First-principles data

With r2SCAN+U+rVV10, we obtain for CrLiNa₂Br₆ (space group R3, no. 146) an electron density of states mass of 8.9 m_e, an effective density of conduction states at 300 K of 6.7e+20 per cm³, a distance to the next conduction band of its spin of 0.02 eV, a distance to the conduction bottom of the other spin of 1.55 eV, a hole mass of 4.6 m_e and a hole density of states mass of 5.4 m_e.